Relaxed structures from a DFT study of interstitial Ni at the Ga core of the perfect 60° dislocation in GaAs (F-43m)

They can include metastable forms and reference structures, such as a clean host or a free molecule. Learned potentials proposed many of the starting structures, and made any amorphous part.

The defect in the dipole's cell (As288Ga288Ni, charge +1), relaxed in r2SCAN:
577
Lattice="18.9511 -19.7375 -0.8986 22.6495 19.7375 0.508 0 0 16.0337" pbc="T T T"
As 24.833 -0.423 -0.182
Ga 27.064 0.496 -0.217
As 23.015 -3.703 0.022
Ga 18.332 -2.876 0.001
Ga 25.322 -2.862 0.033
Ga 23.183 -6.167 0.148
As 16.092 -3.75 0.088
As 20.653 -16.859 0.208
Ga 23.032 -16.024 0.206
As 23.193 -13.557 0.238
As 25.605 -10.276 0.236
Ga 20.934 -9.447 0.226
As 20.875 -6.986 0.167
As 27.947 -6.927 0.216
Ga 16.266 -6.19 0.225
As 30.299 -3.46 0.213
Ga 16.152 -16.015 0.273
As 16.288 -13.563 0.329
Ga 25.556 -12.766 0.256
Ga 18.593 -12.731 0.268
As 18.63 -10.276 0.269
Ga 27.951 -9.444 0.277
Ga 30.287 -6.012 0.283
Ga 14.07 -9.477 0.388
As 14.009 -7.055 0.391
Ga 11.64 -3.016 0.416
As 11.133 -0.642 0.387
As 11.784 -10.289 0.513
Ga 32.803 -2.801 0.478
Ga 9.472 -6.369 0.622
As 40.442 -0.44 0.644
As 7.159 -7.052 0.727
As 9.466 -3.987 0.75
As 33.45 -0.36 0.676
Ga 35.956 0.523 0.704
Ni 31.336 0.961 0.67
As 36.474 2.927 0.846
Ga 5.167 -2.858 0.878
Ga 1.21 0.443 1.038
Ga 32.157 3.952 0.985
Ga 34.447 7.043 0.961
As 5.705 -0.441 1.073
Ga 8.131 0.333 1.07
As 8.822 2.744 1.142
As 30.009 2.881 1.105
As 32.134 6.346 1.053
Ga 27.561 7.068 1.247
Ga 29.813 10.278 1.165
Ga 11.357 3.452 1.273
As 11.315 6.002 1.258
Ga 13.65 6.922 1.336
As 13.655 9.443 1.283
As 27.523 9.488 1.264
As 16.061 12.752 1.348
Ga 25.33 13.584 1.342
Ga 25.458 3.729 1.447
As 18.404 6.152 1.418
As 25.313 6.177 1.367
Ga 20.711 6.98 1.415
As 20.667 9.443 1.382
Ga 16 10.264 1.351
Ga 22.972 10.278 1.357
As 23.025 12.736 1.381
Ga 18.42 13.549 1.392
As 18.621 16.016 1.444
As 25.5 16.037 1.421
As 16.251 2.836 1.474
As 23.212 2.861 1.528
Ga 18.555 3.686 1.507
Ga 20.997 16.86 1.458
As 14.441 -0.54 1.553
Ga 16.672 0.388 1.679
As 21.344 -0.442 1.763
Ga 23.597 0.42 1.759
As 28.263 -0.354 1.869
As 19.512 -3.714 2.028
Ga 21.79 -2.882 1.995
As 26.592 -3.661 2.082
Ga 14.926 -2.925 2.074
Ga 19.552 -16.018 2.222
Ga 22.047 -12.732 2.244
As 22.095 -10.267 2.233
Ga 24.424 -9.453 2.23
As 17.42 -7.006 2.23
As 24.384 -6.979 2.169
Ga 19.699 -6.168 2.162
Ga 26.71 -6.139 2.198
Ga 28.93 -2.767 2.157
As 17.218 -16.878 2.26
As 19.718 -13.56 2.265
Ga 15.198 -12.709 2.349
As 29.116 -10.319 2.301
Ga 17.49 -9.451 2.278
As 31.47 -6.89 2.317
As 15.206 -10.28 2.378
Ga 12.866 -6.265 2.413
Ga 33.85 -6.134 2.444
As 12.742 -3.853 2.4
Ga 10.633 -9.527 2.54
As 34.012 -3.649 2.473
Ga 36.449 -2.869 2.547
As 10.608 -7.128 2.599
As 37.012 -0.439 2.651
Ga 39.386 0.426 2.653
Ga 6.071 -6.21 2.755
Ga 8.456 -3.093 2.795
Ga 30.25 0.651 2.795
Ga 32.786 0.836 2.763
As 6.155 -3.779 2.858
Ga 35.498 3.835 2.89
As 2.27 -0.417 3.043
As 33.19 3.193 3.013
As 35.555 6.247 2.953
As 9.043 -0.726 3.097
Ga 4.649 0.437 3.076
As 5.207 2.863 3.108
Ga 7.655 3.622 3.141
Ga 30.986 7.095 3.079
As 30.959 9.5 3.143
Ga 28.811 3.781 3.167
As 7.761 6.113 3.167
As 28.731 6.219 3.183
Ga 10.14 6.89 3.241
As 12.668 2.707 3.317
Ga 12.485 10.317 3.267
Ga 26.395 10.298 3.284
As 26.424 12.735 3.331
Ga 13.144 0.239 3.438
As 26.608 2.855 3.438
Ga 14.989 3.637 3.435
As 14.878 6.123 3.364
As 21.882 6.157 3.426
Ga 17.206 6.965 3.408
Ga 24.163 7.001 3.372
As 17.178 9.443 3.367
As 24.112 9.452 3.354
Ga 19.507 10.262 3.385
As 19.568 12.729 3.398
Ga 21.898 13.562 3.395
Ga 24.43 16.886 3.44
As 19.765 2.858 3.538
Ga 22.042 3.7 3.516
As 22.093 16.022 3.458
As 17.892 -0.443 3.732
Ga 20.154 0.411 3.733
As 24.738 -0.46 3.813
Ga 26.962 0.409 3.794
As 22.997 -3.722 4.03
Ga 18.332 -2.877 4.011
Ga 25.3 -2.884 4.042
As 16.093 -3.749 4.097
As 20.653 -16.86 4.22
Ga 23.032 -16.024 4.217
As 23.194 -13.557 4.248
As 25.608 -10.272 4.245
Ga 20.928 -9.455 4.235
As 20.866 -6.996 4.176
As 27.957 -6.916 4.224
Ga 16.266 -6.189 4.234
Ga 23.173 -6.181 4.157
As 30.338 -3.42 4.212
Ga 16.139 -16.029 4.278
As 16.284 -13.577 4.337
Ga 25.558 -12.763 4.265
Ga 18.587 -12.738 4.277
As 18.624 -10.284 4.278
Ga 27.954 -9.436 4.287
Ga 30.298 -5.981 4.29
Ga 14.07 -9.473 4.398
As 14.009 -7.052 4.401
Ga 11.639 -3.017 4.424
As 11.132 -0.643 4.396
As 11.785 -10.276 4.525
Ga 32.901 -2.736 4.468
Ga 9.47 -6.372 4.63
As 7.158 -7.058 4.733
As 40.428 -0.435 4.666
As 33.646 -0.339 4.673
Ga 36.007 0.435 4.679
As 9.465 -3.989 4.757
Ga 5.166 -2.858 4.887
As 36.486 2.867 4.85
Ga 34.444 7.059 4.978
As 5.705 -0.441 5.083
Ga 8.131 0.334 5.079
Ga 1.2 0.441 5.054
Ga 32.11 4.009 5.067
As 32.127 6.389 5.078
As 8.823 2.744 5.151
As 29.874 3.166 5.225
Ga 27.583 7.023 5.225
Ga 29.812 10.27 5.17
Ga 11.358 3.453 5.282
As 11.316 6.003 5.266
Ga 13.652 6.923 5.344
As 13.656 9.445 5.292
As 27.531 9.456 5.254
Ga 30.34 0.79 5.414
Ga 25.464 3.726 5.427
As 18.406 6.152 5.428
As 25.32 6.172 5.366
Ga 20.713 6.98 5.424
As 20.668 9.443 5.391
Ga 16 10.271 5.361
Ga 22.974 10.277 5.365
As 23.025 12.735 5.391
As 16.059 12.761 5.36
Ga 18.418 13.558 5.402
Ga 25.33 13.582 5.351
As 25.5 16.036 5.431
As 16.253 2.837 5.484
As 23.218 2.856 5.533
Ga 18.558 3.686 5.518
As 18.612 16.026 5.457
Ga 20.99 16.865 5.47
As 14.442 -0.538 5.563
Ga 16.674 0.389 5.691
As 21.343 -0.443 5.786
As 28.25 -0.337 5.819
Ga 23.598 0.414 5.787
As 19.51 -3.717 6.039
Ga 21.788 -2.884 6.006
As 26.594 -3.658 6.084
Ga 14.928 -2.923 6.083
Ga 28.926 -2.732 6.128
Ga 19.546 -16.021 6.232
As 22.094 -10.268 6.242
Ga 24.424 -9.453 6.239
As 17.416 -7.013 6.239
As 24.385 -6.979 6.176
Ga 19.695 -6.172 6.172
Ga 26.71 -6.134 6.203
As 17.212 -16.881 6.268
As 19.716 -13.563 6.274
Ga 22.045 -12.733 6.253
As 29.118 -10.316 6.309
Ga 17.482 -9.461 6.287
As 31.472 -6.883 6.322
Ga 15.178 -12.733 6.353
As 15.197 -10.297 6.385
Ga 12.868 -6.26 6.422
As 12.743 -3.848 6.41
Ga 33.848 -6.115 6.456
As 34.007 -3.628 6.502
Ga 10.637 -9.515 6.552
As 10.611 -7.118 6.61
Ga 36.445 -2.862 6.571
Ga 32.471 0.684 6.606
As 36.999 -0.437 6.698
Ga 39.369 0.422 6.688
Ga 6.071 -6.213 6.762
Ga 8.456 -3.094 6.803
As 6.155 -3.781 6.866
Ga 35.437 3.775 6.861
As 33.154 3.03 6.979
As 35.536 6.201 6.95
As 9.043 -0.726 7.105
As 2.268 -0.418 7.055
Ga 4.647 0.437 7.085
As 5.209 2.863 7.117
Ga 7.656 3.622 7.149
Ga 30.987 7.125 7.11
Ga 28.742 3.916 7.237
As 7.762 6.114 7.175
Ga 10.14 6.892 7.249
As 30.962 9.525 7.161
As 12.669 2.709 7.326
As 28.71 6.32 7.252
Ga 12.486 10.323 7.273
Ga 26.403 10.279 7.281
As 26.428 12.722 7.334
Ga 13.144 0.241 7.446
Ga 14.99 3.639 7.444
As 14.879 6.124 7.373
As 21.888 6.157 7.433
Ga 17.207 6.967 7.416
Ga 24.172 6.996 7.379
As 17.178 9.446 7.375
As 24.116 9.447 7.36
Ga 19.507 10.265 7.394
As 19.567 12.733 7.406
Ga 21.897 13.563 7.403
Ga 24.428 16.886 7.449
As 19.772 2.858 7.548
As 26.586 2.916 7.464
Ga 22.051 3.701 7.523
As 22.091 16.023 7.467
As 17.893 -0.443 7.746
As 24.831 -0.425 7.82
Ga 20.155 0.411 7.75
Ga 27.06 0.508 7.765
As 23.011 -3.706 8.038
Ga 18.332 -2.877 8.021
Ga 25.317 -2.864 8.044
As 16.093 -3.751 8.106
As 20.654 -16.861 8.227
Ga 23.032 -16.024 8.225
Ga 20.929 -9.451 8.242
As 20.872 -6.99 8.184
As 27.954 -6.919 8.229
Ga 16.266 -6.191 8.242
Ga 23.18 -6.17 8.163
As 30.322 -3.429 8.202
Ga 16.119 -16.035 8.276
As 16.276 -13.581 8.342
As 23.194 -13.558 8.256
Ga 25.557 -12.764 8.273
Ga 18.581 -12.74 8.282
As 18.624 -10.284 8.286
As 25.608 -10.274 8.253
Ga 27.953 -9.437 8.294
Ga 30.293 -5.982 8.293
Ga 14.069 -9.479 8.403
As 14.009 -7.057 8.408
Ga 11.64 -3.013 8.433
As 11.132 -0.64 8.404
As 11.785 -10.289 8.53
Ga 32.853 -2.721 8.492
Ga 9.472 -6.365 8.64
As 33.438 -0.291 8.64
As 7.159 -7.047 8.746
As 40.431 -0.439 8.685
Ga 35.865 0.447 8.671
As 9.467 -3.984 8.767
As 36.455 2.864 8.841
Ga 5.165 -2.859 8.895
Ga 32.142 3.953 9.012
Ga 34.444 7.042 8.974
As 5.704 -0.442 9.092
Ga 8.13 0.333 9.087
Ga 1.201 0.441 9.068
As 32.135 6.346 9.075
As 8.822 2.744 9.159
As 29.898 3.126 9.2
Ga 29.813 10.284 9.187
Ga 11.357 3.454 9.29
As 11.316 6.004 9.274
Ga 27.565 7.075 9.278
As 13.655 9.448 9.298
As 27.523 9.494 9.288
As 18.408 6.153 9.435
As 25.316 6.186 9.39
Ga 13.651 6.926 9.352
Ga 20.716 6.981 9.432
As 20.67 9.444 9.399
Ga 15.999 10.275 9.368
Ga 22.977 10.276 9.372
As 23.025 12.735 9.398
As 16.058 12.765 9.367
Ga 18.418 13.558 9.414
Ga 25.332 13.576 9.355
As 25.5 16.032 9.437
As 16.256 2.838 9.492
Ga 18.561 3.688 9.525
Ga 25.451 3.741 9.465
As 18.613 16.023 9.473
Ga 20.989 16.861 9.482
As 14.442 -0.537 9.572
As 23.215 2.858 9.552
Ga 16.673 0.39 9.7
As 21.374 -0.436 9.792
As 28.264 -0.358 9.831
Ga 23.638 0.42 9.786
As 19.517 -3.711 10.047
Ga 21.796 -2.878 10.014
As 26.6 -3.655 10.091
Ga 14.928 -2.922 10.091
Ga 28.945 -2.767 10.142
Ga 30.249 0.911 10.079
Ga 19.542 -16.021 10.233
As 22.094 -10.266 10.249
Ga 24.425 -9.451 10.246
As 17.42 -7.009 10.247
As 24.387 -6.975 10.184
Ga 19.7 -6.167 10.179
Ga 26.714 -6.134 10.209
As 17.206 -16.883 10.264
As 19.714 -13.562 10.279
Ga 22.044 -12.732 10.259
As 29.117 -10.317 10.317
Ga 17.486 -9.456 10.294
As 31.469 -6.884 10.327
Ga 15.185 -12.725 10.36
As 15.201 -10.291 10.393
Ga 12.869 -6.261 10.429
As 12.744 -3.849 10.417
Ga 33.845 -6.117 10.464
As 33.997 -3.628 10.505
Ga 10.64 -9.518 10.555
As 10.612 -7.121 10.616
Ga 36.432 -2.86 10.579
As 36.935 -0.425 10.675
Ga 39.332 0.424 10.682
Ga 32.551 0.732 10.724
Ga 6.071 -6.207 10.774
Ga 8.457 -3.091 10.812
As 6.155 -3.776 10.875
Ga 35.466 3.793 10.865
As 33.18 3.077 10.989
As 35.544 6.214 10.957
As 9.044 -0.725 11.113
As 2.267 -0.419 11.066
Ga 4.647 0.436 11.096
As 5.207 2.863 11.127
Ga 31.002 7.111 11.103
Ga 7.655 3.622 11.158
Ga 28.782 3.89 11.241
As 7.761 6.113 11.183
As 30.967 9.513 11.164
As 12.668 2.709 11.333
As 28.727 6.3 11.265
Ga 10.14 6.892 11.257
Ga 12.485 10.322 11.281
Ga 26.394 10.301 11.307
As 14.879 6.125 11.379
As 21.885 6.158 11.445
Ga 17.207 6.968 11.423
Ga 24.165 7.004 11.395
As 17.178 9.446 11.381
As 24.113 9.454 11.373
Ga 19.507 10.264 11.402
As 19.567 12.732 11.416
As 26.425 12.737 11.35
Ga 21.898 13.562 11.412
Ga 13.144 0.24 11.453
As 26.611 2.912 11.479
Ga 14.989 3.639 11.451
Ga 22.048 3.702 11.538
As 22.09 16.022 11.478
Ga 24.428 16.884 11.457
As 19.771 2.859 11.559
As 17.901 -0.44 11.75
As 24.852 -0.423 11.842
Ga 20.166 0.412 11.752
Ga 27.085 0.503 11.813
As 23.018 -3.701 12.047
Ga 18.335 -2.874 12.028
As 16.095 -3.748 12.113
Ga 25.326 -2.863 12.055
As 20.644 -16.861 12.233
Ga 23.027 -16.025 12.232
As 20.876 -6.986 12.192
As 27.951 -6.921 12.239
Ga 16.268 -6.188 12.25
Ga 23.183 -6.166 12.172
As 30.314 -3.444 12.228
Ga 16.144 -16.029 12.28
As 16.285 -13.574 12.349
As 23.191 -13.558 12.263
Ga 25.556 -12.765 12.281
Ga 18.588 -12.735 12.29
As 18.628 -10.279 12.294
As 25.606 -10.274 12.261
Ga 20.932 -9.447 12.25
Ga 27.952 -9.44 12.302
Ga 30.291 -6 12.304
Ga 14.072 -9.475 12.41
As 14.011 -7.053 12.416
Ga 11.64 -3.015 12.441
As 11.133 -0.642 12.412
As 11.787 -10.283 12.537
Ga 32.833 -2.778 12.509
Ga 9.473 -6.369 12.647
As 40.402 -0.432 12.683
As 33.479 -0.343 12.679
Ga 35.906 0.454 12.702
As 7.16 -7.052 12.752
As 9.467 -3.987 12.774
As 36.485 2.873 12.843
Ga 5.168 -2.857 12.904
Ga 32.143 3.968 13.019
Ga 34.448 7.05 12.979
As 5.71 -0.442 13.099
Ga 8.134 0.334 13.095
Ga 1.186 0.442 13.071
As 32.138 6.357 13.086
As 8.824 2.745 13.167
As 29.935 3.061 13.224
Ga 29.815 10.278 13.189
Ga 11.358 3.453 13.298
As 11.316 6.003 13.282
Ga 27.572 7.061 13.283
As 13.655 9.445 13.305
As 27.526 9.484 13.294
As 18.404 6.152 13.442
As 25.319 6.184 13.397
Ga 13.651 6.924 13.359
Ga 20.711 6.981 13.44
As 20.668 9.443 13.407
Ga 15.999 10.271 13.375
Ga 22.972 10.277 13.383
As 23.026 12.735 13.407
As 16.057 12.761 13.373
Ga 18.416 13.56 13.422
Ga 25.329 13.585 13.369
As 25.502 16.037 13.446
As 16.252 2.837 13.499
Ga 18.555 3.687 13.533
Ga 25.466 3.739 13.481
As 18.604 16.03 13.481
Ga 20.982 16.864 13.49
As 14.441 -0.538 13.577
As 23.224 2.861 13.56
Ga 16.672 0.389 13.703
As 21.372 -0.434 13.797
Ga 23.635 0.422 13.796
As 28.338 -0.33 13.888
Ga 21.798 -2.876 14.021
As 19.519 -3.709 14.054
As 26.606 -3.646 14.104
Ga 14.928 -2.923 14.098
Ga 19.544 -16.019 14.247
As 24.389 -6.971 14.193
Ga 19.703 -6.163 14.188
Ga 26.716 -6.13 14.22
Ga 28.949 -2.757 14.173
As 17.203 -16.876 14.283
As 19.715 -13.56 14.289
Ga 22.045 -12.73 14.268
As 22.096 -10.264 14.257
As 29.116 -10.32 14.326
Ga 17.493 -9.447 14.303
Ga 24.426 -9.449 14.255
As 17.423 -7.003 14.255
As 31.467 -6.894 14.34
Ga 15.204 -12.706 14.368
As 15.209 -10.277 14.401
Ga 12.87 -6.261 14.437
As 12.744 -3.849 14.426
Ga 33.844 -6.135 14.474
As 33.99 -3.647 14.521
Ga 30.255 0.982 14.486
Ga 10.641 -9.518 14.565
As 10.613 -7.121 14.625
Ga 36.426 -2.866 14.595
As 36.933 -0.424 14.712
Ga 39.342 0.43 14.703
Ga 32.753 0.79 14.696
Ga 6.072 -6.21 14.78
Ga 8.457 -3.093 14.82
As 6.156 -3.779 14.884
Ga 35.535 3.841 14.859
As 33.259 3.14 14.978
As 35.563 6.25 14.964
As 9.044 -0.727 15.122
As 2.272 -0.417 15.063
Ga 4.65 0.437 15.098
As 5.207 2.864 15.132
Ga 31.001 7.12 15.112
Ga 7.655 3.622 15.165
Ga 28.816 3.893 15.235
As 7.76 6.112 15.191
As 30.967 9.519 15.172
As 12.667 2.707 15.342
As 28.731 6.3 15.276
Ga 10.139 6.889 15.265
Ga 12.485 10.314 15.29
Ga 26.394 10.299 15.31
As 14.877 6.123 15.388
Ga 17.205 6.965 15.431
Ga 24.162 7.001 15.401
As 17.177 9.442 15.389
As 24.112 9.451 15.38
Ga 19.506 10.261 15.409
As 19.569 12.728 15.42
As 26.424 12.736 15.356
Ga 21.898 13.561 15.419
Ga 13.144 0.239 15.461
As 26.632 2.919 15.491
Ga 14.987 3.638 15.459
Ga 22.043 3.702 15.542
As 21.881 6.158 15.45
As 22.095 16.021 15.479
Ga 24.431 16.887 15.463
As 19.766 2.859 15.563
As 17.891 -0.443 15.754
Ga 20.152 0.411 15.752
